DFT results

With r2SCAN, we obtain for the (110) surface of Sc2Cr3Si4 [P41212] (ending in Sc4CrSi4 over 2 Si) a surface energy of 1.73 J/m².

Calculations on an Oᵢ center in ZrOTe [P4/nmm, No. 129] (in the growth that favours it most) with r2SCAN+rVV10 with HSE06 band edges (remark: further charges may be stable) yield a formation energy with Fermi level in mid gap of 1.91 eV.

Calculations on the SrIn₂Se₄(010) surface [Fddd, No. 70] (outermost layer half a plane of Sr, subsurface Se, from the bulk band edges) with r2SCAN+rVV10 yield an ionization potential of 4.72 eV.

With r2SCAN, we obtain for a V_Sn (q = 0) center in Ir₃Sn₇ [Im3̄m, No. 229] (site 16f at 0.16 0.16 0.16, Sn-rich) a unrelaxed formation energy of 1.88 eV and a change of net moment of 0.0 μB.

Calculations on a Sb_Al center in ordered AlSb₀.₅As₀.₅ [P4̄m2, No. 115] with HSE06 yield an emission width at 300 K (electron capture at charge +2) of 0.27 eV.

With r2SCAN, we obtain for a random mixed crystal of MoWB [I4/mcm, No. 140] (remark: The cell didn't keep the structure that is given, since the atoms of one kind of site moved 0.17 Å together, so its values are those of a distorted form) a volume of 12.2 Å³ per atom.

With HSE06, we obtain for an Ag_Ga center in ordered AgGa₀.₅Al₀.₅S₂ [I4̄, No. 82] a transition level above valence band (+1/0) of 0.12 eV, a transition level below conduction band (+1/0) of 2.59 eV, a transition level above valence band (0/-1) of 0.75 eV, a transition level below conduction band (0/-1) of 1.96 eV, a transition level above valence band (-1/-2) of 1.38 eV and a transition level below conduction band (-1/-2) of 1.33 eV.

Calculations on Zn on Se's site in zinc-blende ZnSe [F-43m] (in the growth that favours it most) with r2SCAN with HSE06 band edges yield a formation energy with Fermi level in mid gap of 2.54 eV.

With r2SCAN, we obtain for the YZr₄O₉(203) surface [P1, No. 1] (outermost layer ZrO, subsurface O, from the bulk band edges) an ionization potential of 2.60 eV.

With PBE0, we obtain for W on Hf's site next to Zr on Hf's site in monoclinic HfO2 [P21/c] a binding energy (positive if they attract) (W_Hf(+2) + Zr_Hf(0) → W_Hf–Zr_Hf(+2)) of 0.02 eV, a binding energy (positive if they attract) (W_Hf(+1) + Zr_Hf(0) → W_Hf–Zr_Hf(+1)) of 0.01 eV, a binding energy (positive if they attract) (W_Hf(0) + Zr_Hf(0) → W_Hf–Zr_Hf(0)) of 0.01 eV and a binding energy (positive if they attract) (W_Hf(-1) + Zr_Hf(0) → W_Hf–Zr_Hf(-1)) of -0.29 eV.

Calculations on a F_Se center in YBO₂Se [Cmc2₁, No. 36] with r2SCAN with HSE06 band edges (remark: further charges may be stable) yield a unpaired electrons (charge +1) of 0.00 and a unpaired electrons (charge 0) of 1.

Calculations on the PrNiGe₂(001) surface [Cmcm, No. 63] (outermost layer PrNiGe₂, subsurface PrNiGe₂) with r2SCAN yield an outer atoms move out from slab middle (Pr) of -0.05 Å and an outer atoms move out from slab middle (Ni) of -0.11 Å.

Calculations on the (111) surface of beta-SnSe [Cmcm] (ending in SnSe over SnSe) with r2SCAN+rVV10 yield a surface energy of 0.32 J/m².

With HSE06, we obtain for an As_Si center in 4H-SiC [P6₃mc, No. 186] (remark: shallow levels aren't counted) an only stable charge of 1 e.

With r2SCAN+U, we obtain for the Bi₃Mn₂Sb₃O₁₄(112̄0) surface [R3̄m, No. 166] (outermost layer half a plane of Bi₂Sb₂, subsurface 2 O, from the bulk band edges) an ionization potential of 4.74 eV.

Calculations on Pd migration by the interstitial mechanism in GaN (wurtzite, charge 0) with CCSD(T) embedded in RPA+ (remark: this method missed its lab check) yield a migration barrier (within the (0 0 1) plane) of 0.61 eV.

With r2SCAN, we obtain for the (011) surface of Ba2GeO4 [P21/c] (ending in 2 O over Ba) a surface energy of 0.75 J/m².

With HSE06, we obtain for Fe diffusing interstitially in zincblende BAs (q=0, unpaired electrons: 2) (remark: this method missed its lab check) a migration barrier (in all three dimensions) of 2.06 eV.

Calculations on the CaAgF₃(010) surface [Pnma, No. 62] (outermost layer F, subsurface Ca and, on the other side, outermost layer AgF, subsurface F) with r2SCAN yield a mean surface energy of 0.51 J/m², a filled surface states above valence top of 0.30 eV and a mean tensile surface stress averaged over directions of 0.1 N/m.

With r2SCAN+rVV10 with HSE06 band edges, we obtain for an In_Cd center in ordered Mg₀.₂₅Cd₀.₇₅Se [P4̄3m, No. 215] (in the growth that favours it most) a formation energy with Fermi level in mid gap of -0.39 eV.

With r2SCAN+rVV10, we obtain for the Sr₂Bi(103) surface [I4/mmm, No. 139] (outermost layer Sr, subsurface Bi) a work function of 2.06 eV.

Calculations on Nb on Ti's site in Lu2Ti4O11 [C2/c] (site 8f at 0.03 0.48 0.4) with r2SCAN with HSE06 band edges yield an emission width at 300 K (hole capture at charge 0) of 0.65 eV.

With r2SCAN, we obtain for a V_Pd (q = 0) center in Heusler Pd₂ZrAl (Pd-rich) a unrelaxed formation energy of 1.84 eV and a change of net moment of 0.0 μB.

Calculations on the La₃ONSe₂(201̄) surface [C2/m, No. 12] (outermost layer O, subsurface La, from the bulk band edges) with r2SCAN yield an electron affinity of 2.36 eV.